| crystal | symmetry | system | functional | remark | result |
|---|---|---|---|---|---|
| HfAl<sub>2</sub>O<sub>5</sub> glass | - | reaction Al-O + HF → Al-F + H-O of one molecule with one Al-O bond, in the product formed at one 1.85 Å bond chosen for its low-lying saddle point, between the attacked Al (bonded to 5 O) and the leaving O (bonded to 3 Al, at 95° and 125° to the bond) | r2SCAN+rVV10 | a learned potential made the glass; other bonds change too; the molecule falls apart with no barrier; the attacked bond doesn't fully break | QTAIM charge of the attacked Al center 2.52 e; net atomic charge of the leaving O from Bader analysis -1.51 e; AIM charge on the fluorine atom from the reactant molecule -0.90 e; Bader charge q(H) of the transferred atom 0.66 e |
| OH-terminated m-HfO<sub>2</sub>(-111) (terminal OH: 2.3 nm⁻², bridging OH: 2.3 nm⁻²) | - | N atom (bonded to 2 C and Zr; one of 2 alike) of intact adsorbed Zr(NMe2)4, coverage 0.76 × 10¹⁴ cm⁻² | r2SCAN ΔSCF on r2SCAN+rVV10 geometries | its lab check passed, but had no case like this; at best metastable, as a reacted form is lower | N 1s core-level binding energy (CLBE, from the surface's pre-adsorption vacuum level, aligned to one measured peak) 402.67 eV |
| amorphous Ga-Zn oxide (Ga:Zn = 1:1) | - | Ga atom (neighbours O at 1.82, 1.82, 1.85 and 1.90 Å; nearest metal Zn at 3.07 Å; 4.17 Å from the defect) at an O vacancy holding two H (charge +1; as H2; the missing O was bonded to 2 Ga and 2 Zn; nearest metals Ga at 1.9 Å, Zn at 2.4 Å, Zn at 3.0 Å, Zn at 3.0 Å and Ga at 3.1 Å) | HSE06 on r2SCAN geometries | not checked against measurements; a learned potential made the glass; this method's Ga and In couplings were 30 to 70% too small in two measured radicals; the isotropic part lacks core polarization; this form is never the stable one in HSE06 | ⁶⁹Ga Fermi-contact hyperfine constant 55.5 MHz; smallest-magnitude ⁶⁹Ga A-tensor principal value 53.4 MHz; gallium-69 principal hyperfine parameter A of intermediate magnitude 53.6 MHz; principal value of A(⁶⁹Ga) with the largest magnitude 59.6 MHz |
| NH<sub>2</sub>-terminated α-cristobalite SiO<sub>2</sub>(101) (4.9 NH<sub>2</sub>/nm²) | - | surface O atom (bonded to 2 Si; 1.4 Å below the surface's top heavy atom; one of 4 alike) | HSE06 ΔSCF on r2SCAN+rVV10 geometries | its lab check passed, but had no case like this; one of several forms of this termination; the surface is metastable, as it has a lower form | O 1s ionization potential (IP, relative to vacuum, aligned to one experimental line) 536.50 eV; O 1s BE shift from the substrate signal 0.20 eV |
| CH<sub>4</sub> on Al/Ir-terminated IrAl(110) | - | - | rev-vdW-DF2 | this method missed its lab check | adsorption energy (negative values indicate binding) -0.12 eV |
| Ti(NMe2)4 adsorbed on amorphous Si3N4 with 4.3 NH2 and 4.3 NH per nm² | - | associative (non-dissociative) adsorption at 0.86 nm⁻² | r2SCAN+rVV10 | partly dissociated, with a bond stretched by over 18%; one small patch, and a learned potential made the glass; the surface is metastable, as it has a lower form; a bond of the surface opens | min. d(Ti–N), adsorbate Ti to surface N 2.30 Å; min. d(N–Si), adsorbate N to surface Si 1.83 Å; largest change in Ti-N bond length on adsorption 0.425 Å; largest change in C-N bond length on adsorption 0.043 Å; largest change in C-H bond length on adsorption -0.013 Å |
| the reaction Ru(acac)3* → Ru(CH3C(O)CC(CH3)O)(acac)2* + H* on Al-terminated RuAl(100) precovered with 1.2 acac per nm² | - | 1.61 nm² cell, acac: acetylacetonate | RPBE//rev-vdW-DF2 | the barrier may be too high, as the path starts above the reactants' lowest state | activation energy from the adsorbed reactant 2.86 eV; E<sub>TS</sub>(covered) − E<sub>TS</sub>(clean), both relative to the gas phase 0.18 eV |
| Ru | P6<sub>3</sub>/mmc | substitutional vanadium | r2SCAN meta-GGA | - | point-defect relaxation volume from a 216-site supercell calculation -0.4 Å^3; minimum interatomic distance between the defect atom and Ru 2.63 Å; Bader charge on the V point-defect atom 1.17 e |
| fcc Cu(111)/Si/fcc Cu(111) junction with 12 Si atoms per nm² | - | order bottom → top, close-packed rows parallel, leads in twin relation | r2SCAN meta-GGA | this method missed its lab check; an idealized interface; the parted faces rebuild; a lower structure may exist | W<sub>sep</sub>,min 2.28 J m-2 |
| a-InGaZnO<sub>4</sub> at a low density of 5.53 g/cm³ | - | O atom (bonded to 2 In and 1 Zn; 3.84 Å from the defect) at an O vacancy holding two H (charge +2; as one H on metal and a hydroxyl; the missing O was bonded to 2 In, 1 Ga and 1 Zn; nearest metals Ga at 1.7 Å, Zn at 2.0 Å, In at 2.6 Å, In at 2.9 Å and Ga at 3.1 Å) | r2SCAN meta-GGA | not checked against measurements; a learned potential made the glass; without the cell's charged background, about 0.2 eV higher per unit of positive charge; with the core hole its sign may differ | O 1s XPS binding energy shift (initial-state approximation) referenced to the mean of all O sites in the defect-free film -0.03 eV; O 1s binding energy shift in the initial-state approximation, relative to the same atom without the defect 0.28 eV |
| gaseous Ta(O)Me2 | - | name: dimethyloxotantalum | CCSD(T)//ωB97X-D3(BJ) | not checked against measurements | first vertical ionization energy 7.72 eV; adiabatic ionization energy (AIE) 7.28 eV; vertical EA 1.01 eV; adiabatic electron affinity (EA_a) 1.22 eV; anion VDE 1.31 eV |
| bare TiN(100) slab | - | reaction MoOCl4 → MoOCl3* + Cl* at a full inhibitor layer of aniline (bound by aniline → C6H6N* + ½ H2; 4.5 per nm²), less one molecule per cell,, 1.78 nm² of surface per supercell | r2SCAN+rVV10 | not checked against measurements | E<sub>TS</sub> relative to the separated reactants -3.66 eV; E<sub>TS</sub> − E<sub>IS</sub>, with the adsorbed state as initial state (IS) 0.56 eV; TS energy on the inhibited surface relative to that on the uninhibited surface, each at its best site 1.80 eV; reaction energy before product desorption, relative to the separated reactants -3.73 eV |